Computed values

With r²SCAN+U, we obtain for ZnVO(SeO3)2 (space group P2_1/c, No. 14) a ΔEf of -1.5 eV atom⁻¹.
With r²SCAN+U, we obtain for HgMn3O7 (space group R-3) a cell volume per atom of 12 Å³ per atom.
With r²SCAN+rVV10 shifted to the HSE06 gap, we obtain for Cs2RbPtO2 (space group Pnnm) a long-wavelength limit of the optical refractive index n∞ of 2.03, an electronic dielectric constant of 4.14, a refractive index at 589 nm of 1.89, a birefringence Δn at long wavelengths of 0.070, a birefringence value (Δn) at λ = 589 nm of 0.081 and a photon energy hν at the 1 per micron onset of direct absorption of 1.68 eV.
Calculations on CaRhN (space group P4/mmm, No. 123) with r²SCAN yield a cell volume per atom of 16 Å³ per atom.
With r²SCAN, we obtain for LaPt2Zn3 (space group C2/m, No. 12) a shortest Pt–Zn bond length of 2.52 Å and a shortest La–Pt bond length of 3.10 Å.
Calculations on Y4CuGa12 (space group Im-3m) with r²SCAN yield a bulk elastic modulus of 80 GPa.
Calculations on Sc4Al3 (space group P6/mmm, No. 191) with r²SCAN yield a 450 nm reflectance of 58 %, a 550 nm reflectance of 59 %, a 633 nm reflectance of 59 % and a 650 nm reflectance of 59 %.
With r²SCAN, we obtain for rock-salt GeSe (space group Fm-3m) a volume-specific absorption cross-section σ_abs/V of a small sphere in H₂O (400–700 nm) of 6.5 μm²/μm³ and a volume-specific absorption cross-section σ_abs/V of a small sphere in H₂O (700–1350 nm) of 1.4 μm²/μm³.
With r²SCAN, we obtain for Y2OsB6 (space group Pbam, No. 55) a 450 nm reflectance of 45 %, a 550 nm reflectance of 45 %, a 633 nm reflectance of 44 % and a 650 nm reflectance of 44 %.
Calculations on ScMn6Sn2Ge4 (space group P6/mmm) with r²SCAN yield an electric field gradient Vzz at Sc of -1.32 ×10²¹ V/m², an EFG asymmetry (Sc) of 0.00, an absolute value of the nuclear quadrupole coupling constant of scandium of 7.02 MHz, a highest NQR transition frequency for Sc of 1.50 MHz, an electric field gradient Vzz at Mn of 3.88 ×10²¹ V/m² and an EFG asymmetry (Mn) of 0.92.
With r²SCAN, we obtain for Y3RuAu2 (space group P4/mmm, No. 123) an unscreened intraband plasma energy of 4.95 eV, a minimum unscreened plasma energy over polarizations of 4.87 eV, a lowest volume plasmon energy Ep of 11.54 eV, a Q_LSP (−ε′/ε″) at 633 nm of 0.15, a solar absorptance at zero transmittance of 41 % and a T_vis of a 10 nm film of 35 %.
Calculations on Ba6Bi2AsN (space group P2_1/c, No. 14) with HSE06 yield a computed minimum direct band gap of 1.12 eV, a computed energy gap including spin-orbit interaction of 1.02 eV and a computed SOC-corrected minimum direct gap of 1.02 eV.
With r²SCAN+U shifted to the HSE06 gap, we obtain for MnNbVO6 (space group Pca2_1, No. 29) a computed absorption onset relative to the band gap of 0.20 eV, a photon energy hν at the 10 per micron onset of direct absorption of 2.49 eV, an optical absorption coefficient for vertical transitions at a wavelength of 589 nm of 0.00 per μm and a photovoltaic efficiency limit of a 0.5 μm film from direct optical transitions of 14.9 %.
With r²SCAN+rVV10, we obtain for Sb2S3 (space group C2/m) a CBM effective mass of 0.49 m_0.
Calculations on CaIr2GaAs (space group P4/nmm, No. 129) with r²SCAN yield an average Ca Bader charge of 1.43 e, an average Ir Bader charge of -0.96 e, an average Ga Bader charge of 0.52 e and an average As Bader charge of -0.03 e.
With r²SCAN, we obtain for Pd2MnGa (space group I4/mmm, No. 139) a shortest Pd–Ga bond length of 2.67 Å and a shortest Pd–Mn bond length of 2.67 Å.
With HSE06, we obtain for Sn2GeF8 (space group C2/m, No. 12) a computed VBM–CBM gap of 4.9 eV.
Calculations on CsTl2Br4 (space group Cmcm, No. 63) with r²SCAN+rVV10 yield a CIE L* of 46, a CIELAB red-green coordinate a* of 0.00, a colour coordinate b* of 18 and a CIELAB chroma of 18.
With r²SCAN shifted to the HSE06 gap, we obtain for Na2Cu(NO3)4 (space group P2_1/c, No. 14) a long-wavelength limit of the optical refractive index n∞ of 1.59, an electronic dielectric constant of 2.53, a refractive index at 589 nm of 1.61, a birefringence Δn at long wavelengths of 0.071, a birefringence value (Δn) at λ = 589 nm of 0.075 and an Abbe's number of 36.
With r²SCAN+rVV10, we obtain for BaSiS3 (space group C2/c, No. 15) an average Ba Bader charge of 1.55 e, an average Si Bader charge of 2.70 e and an average S Bader charge of -1.42 e.
Calculations on WCrP (space group Pnma, No. 62) with r²SCAN yield a ΔEf of -0.2 eV atom⁻¹.
Calculations on CH9Cl2N5 (space group P2_1/c, No. 14) with r²SCAN+rVV10 yield an average C Bader charge of 1.80 e, an average H Bader charge of 0.48 e, an average N Bader charge of -0.93 e and an average Cl Bader charge of -0.75 e.
Calculations on Ni6SnSe2 (space group I4mm, No. 107) with r²SCAN yield a N(EF) with SOC of 0.51 per eV per atom.
With r²SCAN, we obtain for La3Rh3Ga2 (space group Cmcm, No. 63) a 4s-projected electron count per Ga site in the occupied bands of 1.1, an EF-referenced center of mass of the occupied Ga 4s partial DOS of -6.67 eV, a 4p-projected electron count per Ga site in the occupied bands of 1.9 and an EF-referenced center of mass of the occupied Ga 4p partial DOS of -2.80 eV.
Calculations on ZrO2 (space group Pnma, No. 62) with r²SCAN shifted to the HSE06 gap yield a photon energy hν at the 1 per micron onset of direct absorption of 6.10 eV, a computed absorption onset relative to the band gap of 0.29 eV, a photon energy hν at the 10 per micron onset of direct absorption of 6.26 eV, an optical absorption coefficient for vertical transitions at a wavelength of 589 nm of 0.00 per μm and a photovoltaic efficiency limit of a 0.5 μm film from direct optical transitions of 0.0 %.
Calculations on Cs2TlCu2Cl6 (space group C2/m, No. 12) with r²SCAN+U+rVV10 yield an electric field gradient Vzz at Cu of 8.43 ×10²¹ V/m², an EFG asymmetry (Cu) of 0.19, an absolute value of the nuclear quadrupole coupling constant of copper of 44.9 MHz and a highest NQR transition frequency for Cu of 22.6 MHz.
With r²SCAN, we obtain for Sc3CuAg2 (space group P4/mmm, No. 123) an optical dielectric constant (real part, 633 nm) of -2.5 and an imaginary part of the dielectric constant at a wavelength of 633 nm of 7.0.
Calculations on K4O(NO2)2 (space group Ccce, No. 68) with r²SCAN yield a me* along c of 21 m_0, an electron effective mass along a of 22 m_0 and an electron effective mass along [010] of 25 m_0.
Calculations on Ti4TaPd3 (space group Pmmm) with r²SCAN yield a Ti 3d partial density of states at the Fermi level per eV per Ti atom of 1.18, a Ta 5d partial density of states at the Fermi level per eV per Ta atom of 0.69 and a Pd 4d partial density of states at the Fermi level per eV per Pd atom of 0.26.
Calculations on C7H8N2O3S (space group P-1, No. 2) with r²SCAN+rVV10 yield an electric field gradient Vzz at S of -18.0 ×10²¹ V/m², an EFG asymmetry (S) of 0.97, an absolute value of the nuclear quadrupole coupling constant of sulfur of 30.3 MHz and a highest NQR transition frequency for S of 17.4 MHz.
Calculations on Al3Cm3Si3O12N2 (space group C2, No. 5) with r²SCAN yield a CBM effective mass of 14.00 m_0.
Calculations on Mo2CrSi6 (space group C222) with r²SCAN yield an energy above hull (E_hull) of 49 meV/atom, a cohesive energy of 5.11 eV atom⁻¹ and a density of 5.95 g cm⁻³.